First-principles data

zinc-blende Si0.5Ge0.5, B_Si-O_i associate, ordered alloy, charge -1, C1 symmetry (nearly Cs) | HSE06 at r2SCAN's lattice (remark: the structure may be metastable in r2SCAN) | length of the O–Si bond at the defect center in a supercell of 64 lattice sites with single-k-point sampling 1.597 angstrom | average B–Ge bond length (4 bonds of the defect B, 64-site supercell, single k-point) 2.133 angstrom
a-SiO2 with OH coverage of 4.1 nm⁻², surface O atom (bonded to Si, and to Mo of the adsorbate; level with the adsorbate-free surface's top heavy atom) beside the adsorbed product of the step O-H* + O-MoCl4* → (O)2MoCl3* + HCl (earlier: MoCl5 binds at O-H and loses Cl as HCl), θ = 0.69 nm⁻² | r2SCAN+rVV10 (remark: one small patch, and a learned potential made the glass; the surface is metastable, as it has a lower form; the product may have lower forms) | bond distance R(O–Si) 1.67 angstrom | O–Mo bond length to the adsorbate 1.78 angstrom
β-Si3N4(0001) with 6.0 OH and 6.0 NH per nm², surface O atom (bonded to Si, and to W of the adsorbate; accepting 2 H bonds from N; 0.1 Å below the adsorbate-free surface's top heavy atom) beside intact adsorbed WF6, coverage 0.67 per nm² | r2SCAN+rVV10 (remark: the surface is metastable, as it has a lower form; a bond of the surface opens) | bond distance R(O–Si) 1.63 angstrom | O–W bond length to the adsorbate 1.96 angstrom | shortest HB length rHB (H to acceptor, accepted from N–H) 1.83 angstrom